Simulation summary

Q: What does rev-vdW-DF2 give for an isolated sheet of GeSSe in P21/c (thickness of 2 layers)?
A: The E_vac − E_VBM is 6.07 eV.

Task: estimate the optB86b-vdW result for an ordered Sn0.5Ge0.25Si0.25(001) slab in P21/m (20.9 Å slab, dangling bonds saturated with H).
Answer: E_vac − E_VBM 4.52 eV

Task: estimate the HSEsol result for a SrSn2Se3(10-10) slab in P-3m1 (thickness t = 11.1 Å).
Answer: E_vac − E_VBM 5.17 eV

Task: estimate the PBEsol+D3(BJ) result for a SrHOI(010) slab in Pnma (thickness t = 6.3 Å).
Answer: E_vac − E_VBM 4.99 eV

Q: What does HSE12 give for a (110)-oriented slab of KNa2P (thickness t ≈ 8 Å (ordered-cell indices))?
A: The E_vac − E_VBM is 3.33 eV.

Q: What does r2SCAN+D3(BJ)-ATM give for a neutral F vacancy in a sheet of CuF3 (32-atom cell) (remark: doubtful)?
A: The E_vac − E_VBM is 9.12 eV.

Task: estimate the rev-vdW-DF2 result for an ordered Sc2S2.5Se0.5(010) slab in C2/m (thickness t = 7.4 Å).
Answer: E_vac − E_VBM 6.29 eV

Q: What does HSE06 hybrid DFT give for a NaBaHgBi(110) slab in F-43m (thickness t = 11.3 Å)?
A: The E_vac − E_VBM is 3.45 eV.

Task: estimate the r2SCAN+D3(BJ) result for an isolated sheet of GeRhTe3 in R-3 (thickness of 3 layers).
Answer: E_vac − E_VBM 5.05 eV

Q: What does HISS give for a CdZn2Se3(010) slab in Cc (thickness t = 18.4 Å)?
A: The E_vac − E_VBM is 6.55 eV.

Q: What does r2SCAN+D3(BJ) give for a hafnium(IV) nitride(11-20) slab in R-3m (thickness t = 8.5 Å)?
A: The E_vac − E_VBM is 3.42 eV.

Q: What does HSE06 hybrid DFT give for a (11-20)-oriented slab of ordered Ba0.8Ca0.2Te (t_film ≈ 10 Å, surface ∥ parent {110}_cubic)?
A: The E_vac − E_VBM is 4.51 eV.

Q: What does HSE06 hybrid DFT give for a 2H-barium nickelate(11-20) slab in P63/mmc (thickness t = 11.2 Å)?
A: The E_vac − E_VBM is 6.29 eV.

Q: What does SG4 give for a copper germanium sulfide(010) slab in Imm2 (thickness t = 5.5 Å)?
A: The E_vac − E_VBM is 4.76 eV.

Q: What does HSE06 hybrid DFT give for a sheet of Sb4STe5 (remark: doubtful)?
A: The E_vac − E_VBM is 5.11 eV.

Task: estimate the HISS+SOC result for an ordered PbS0.75Se0.25(010) slab in P21/m (thickness t = 6.3 Å).
Answer: E_vac − E_VBM 5.10 eV